Computed values

PBE0-D3(BJ)//ωB97X-D3(BJ) run on gas-phase dissociative electron attachment e⁻ + Me2CO → CH3C(O)CH2⁻ + H, parent molecule: acetone (remark: not checked against measurements) finished: thermodynamic threshold energy at 0 K = 2.33 eV
B2GP-PLYP-D3(BJ)//ωB97X-D3(BJ) run on electron-induced ion-pair dissociation of gaseous Ir(CO)(N₂) into N₂⁺ and Ir(CO)⁻ (remark: not checked against measurements; includes a large, rough spin-orbit shift) finished: thermodynamic threshold energy at 0 K = 15.26 eV
r2SCAN run on a-InGaO (In:Ga = 1:1), O atom (bonded to 2 In and 1 Ga; 3.15 Å from the defect) at an O vacancy holding two H (charge 0; as two H on metals; the missing O was bonded to 2 In and 1 Ga; nearest metals Ga at 1.9 Å, In at 2.1 Å, In at 2.2 Å, Ga at 3.6 Å and In at 3.7 Å) (remark: such values missed their lab check; a learned potential made the glass) finished: C_Q(¹⁷O) = 5.08 MHz, ηQ = 0.64
rev-vdW-DF2 on r2SCAN+rVV10 geometries run on one Al atom on free-standing monolayer 1H-MoS2 with two neighbouring empty S columns (remark: the same calculation in r2SCAN+rVV10 missed its lab check) finished: Eb at the lowest-energy site, relative to the free atom (positive = bound) = 2.84 eV, penetration transition-state energy vs. free atom = -1.65 eV, energy change from an adatom on the pristine sheet to the most stable site = -1.34 eV, energy of the penetration transition state referenced to the adatom on the pristine sheet = -0.15 eV
rev-vdW-DF2 on r2SCAN+rVV10 geometries run on one molybdenum atom on free-standing monolayer 1H-WS₂ with a vacancy of one tungsten and all its six sulfur neighbours (remark: the same calculation in r2SCAN+rVV10 missed its lab check; the empty opening is metastable) finished: Eb at the lowest-energy site, relative to the free atom (positive = bound) = 7.64 eV, penetration transition-state energy vs. free atom = -7.23 eV, energy change from an adatom on the pristine sheet to the most stable site = -6.66 eV, energy of the penetration transition state referenced to the adatom on the pristine sheet = -6.25 eV
HSE06 at r2SCAN's lattice run on InGaZnO4 (P2/m), Li on Zn's site next to N on O's site, Ga and Zn ordered in rows, charge +3, C1 symmetry (remark: further local modes may be missing) finished: shortest N–O bond length at the defect = 1.315 Å, average distance between the defect Li atom and 2 neighboring O atoms = 1.776 Å
PBEsol on rescaled r2SCAN geometries run on wolfram (W) (Im3̄m, cubic), suspended 1.27 nm diameter [100]-oriented nanowire, 25-atom repeat unit (remark: not checked against measurements) finished: formation energy per atom relative to the parent bulk crystal at 0 K = 1.203 eV per atom, excess energy normalized by the nominal surface area at 0 K = 3.86 J/m^2
transition-state theory on rev-vdW-DF2//r2SCAN+rVV10 run on amorphous Ta2O5 with 4.7 OH per nm², reaction O-[C4H12NSi]* + MoO2Cl2 → O-MoO2Cl* + [C4H12NSi]Cl at a full inhibitor layer of bis(dimethylamino)dimethylsilane (bound by SiMe2(NMe2)2 + H* → SiC4H12N* + C2H7N; 3.1 per nm²), less one molecule per cell,, 1.27 nm² cell, gas at 10 Pa (remark: not checked against measurements; one patch of a glass that a learned potential made; the slab has a lower form; with estimated vibrations) finished: log10(net TOF / s⁻¹) at 250 °C, without competing reactions = -12.1, log10(net TOF / s⁻¹) at 400 °C, without competing reactions = -9.6, log10(net TOF / s⁻¹) at 550 °C, without competing reactions = -7.9
ωB97M-V//ωB97X-D3(BJ) run on gaseous Y(OH)2, name: dihydroxoyttrium (remark: not checked against measurements) finished: VIE = 5.64 eV, first adiabatic ionization energy = 5.58 eV, vertical electron affinity = 0.69 eV, adiabatic electron affinity (AEA) = 0.75 eV, VDE (anion) = 0.75 eV
harmonic transition-state theory on optB88-vdW//rev-vdW-DF2 run on bond-breaking step that turns adsorbed Ti(NH₃)Br into adsorbed Ti(NH₂)Br plus hydrogen adatom on N/Ti-terminated TiN(100) (remark: the same calculation in rev-vdW-DF2 missed its lab check on barriers) finished: base-10 logarithm of the forward reaction rate constant in s⁻¹ at 200 °C = 8.4, base-10 logarithm of the forward reaction rate constant in s⁻¹ at 300 °C = 8.9, base-10 logarithm of the forward reaction rate constant in s⁻¹ at 400 °C = 9.3, log10 of the reverse rate constant in s⁻¹ at 300 °C, per site at unit coverages = 0.5
r2SCAN+rVV10//rev-vdW-DF2 run on Ni(EtCp) adsorbed on Ni(111) (remark: the same calculation in rev-vdW-DF2 missed its lab check) finished: formation energy E_f with respect to solid nickel and gaseous CH₄ and H₂ = 6.93 eV
ωB97M-V//ωB97X-D3(BJ) run on the gas-phase dissociation CI⁻ → C⁻ + I (remark: not checked against measurements) finished: dissociation energy at 0 K = 2.99 eV
LAK on r2SCAN geometries run on amorphous In-Ga-Zn-O (In:Ga:Zn = 3:1:2), Zn atom (neighbours O at 1.91, 1.94, 2.00 and 2.04 Å; nearest metal In at 3.05 Å; 4.03 Å from the defect) at interstitial H (charge 0; as H on metal; nearest metals Zn at 1.9 Å, In at 2.1 Å, In at 2.4 Å, Zn at 2.8 Å and In at 3.3 Å) (remark: a learned potential made the glass; the structure isn't a minimum in HSE06; this form is never the stable one in HSE06) finished: s-orbital spin population in the atom's PAW sphere = -0.001 electrons, p-orbital spin population in the atom's PAW sphere = 0.003 electrons, d spin density integrated over the atom's PAW sphere = 0.013 electrons
ωB97X-D3(BJ) run on gaseous GeMeCl3⁻, doublet, anion of: trichloro(methyl)germane finished: lowest integrated spin density on a single Cl atom (Hirshfeld partitioning) = 0.08, maximum Hirshfeld Nα − Nβ on one Cl atom = 0.19
r2SCAN run on O_i in a-Ga-Zn-O (Ga:Zn = 1:1), site with a peroxo group for q = 0, binding Ga (1.88 Å) and Zn (1.99 Å) through one O, and two Zn (1.98, 1.98 Å) through the other (remark: a learned potential made the glass; not checked against measurements, and a related check on crystals missed; the RPA puts such levels lower in energy; one site in one model) finished: Ec − ε(0/-2) = 0.78 eV
ωB97X-D3(BJ) run on gaseous Ni(EtCp)F⁺, doublet, cation of: (ethylcyclopentadienyl)fluoronickel finished: Hirshfeld charge of the nickel atom = 0.46 e, sum of Hirshfeld atomic charges over the ethylcyclopentadienyl ligand = 0.80 e, Hirshfeld charge of the fluorine atom = -0.26 e, Hirshfeld spin density on Ni = 1.23, Hirshfeld spin population on the ethylcyclopentadienyl ligand = -0.37, Hirshfeld spin density on F = 0.14
PBE0-D3(BJ) run on gaseous AsCl2(NCO) finished: As-Cl bond distance, center to ligand = 2.182 Å, As-N bond distance, center to ligand = 1.831 Å, central As atomic charge from intrinsic atomic orbitals = 0.93 e, atoms-in-molecules (AIM) charge of the central As atom = 1.51 e
rev-vdW-DF2 run on substitutional Sn at a site 4.6 Å below the Nb(110) surface (remark: this method missed its lab check on pure metals) finished: E_sub (Sn replacing Nb, solid α-Sn and solid Nb references) = -0.69 eV
ωB97M-V/SMD//B3LYP-D4 with 12 explicit outer waters run on aqueous equilibrium [Fe(C2O4)2(H2O)2]⁻ + C2O4²⁻ ⇌ [Fe(C2O4)3]³⁻ + 2 H2O, ligand, in any protonation state: oxalate (remark: this method missed its lab check; the method's mean absolute error on like measurements is 1.8 log units) finished: log10 K_assoc at T = 25 °C = 4.7, ΔrG° at 25 °C = -26.9 kJ mol⁻¹
r2SCAN run on Ga₂O₃ in the amorphous state, O atom (bonded to 3 Ga; 3.08 Å from the defect) (the highest in coupling of 3 such) at an O vacancy (charge 0; the missing O was bonded to 3 Ga; nearest metals Ga at 1.3 Å, Ga at 1.8 Å, Ga at 1.9 Å, Ga at 3.2 Å and Ga at 3.4 Å) (remark: such values missed their lab check; a learned potential made the glass; includes a lasting rearrangement of the glass) finished: C_Q(¹⁷O) = 6.52 MHz, ηQ = 0.31
LDA run on P42/nmc ZrO₂ containing 1.56% uncompensated V_O per O site, fully relaxed Zr₃₂O₆₃ supercell (remark: the same calculation in r2SCAN+rVV10 missed its lab check) finished: average clamped static dielectric constant = 41.1, smallest principal component of the clamped static dielectric tensor = 20.3, middle eigenvalue of the static dielectric tensor at fixed strain = 50.7, maximum principal value of the clamped static dielectric tensor (constant strain) = 52.2
transition-state theory on optB88-vdW//r2SCAN+rVV10 run on clean (111) facet of Cu, reaction HfCp(NMe2)3 → C11H22HfN3* + H* (by C-H scission; HfCp(NMe2)3 = (cyclopentadienyl)tris(dimethylamido)hafnium) at a full inhibitor layer of methanethiol (bound by MeSH → CH3S* + ½ H2; 6.1 per nm²), less one molecule per cell,, in-plane cell area 1.48 nm², pressure of the gas 10 Pa (remark: not checked against measurements; a product has no bond to the surface, and might desorb; an unconfirmed saddle; the inhibitors move aside, over an unknown barrier; with estimated vibrations) finished: common logarithm of the rate coefficient for the reverse process (per second) at 250 °C = 11.6
LAK on r2SCAN geometries run on amorphous In-Ga-Zn-O (In:Ga:Zn = 1:2:1), Zn atom (bonded to 4 O; 3.37 Å from the defect) at an O vacancy holding one H (charge +1; as H on metal; the missing O was bonded to 1 In, 1 Ga and 1 Zn; nearest metals Ga at 1.8 Å, In at 2.1 Å, Zn at 2.5 Å, Ga at 2.8 Å and Zn at 3.4 Å) (remark: such values missed their lab check; a learned potential made the glass) finished: ⁶⁷Zn NMR quadrupolar coupling parameter C_Q = -22.1 MHz
PBE0-D3(BJ)//ωB97X-D3(BJ) run on gas-phase dissociative ionization e⁻ + AlMe2(OSiH3) → AlMe(OSiH3) + CH3⁺ + 2 e⁻ (remark: not checked against measurements) finished: thermodynamic threshold energy at 0 K = 13.37 eV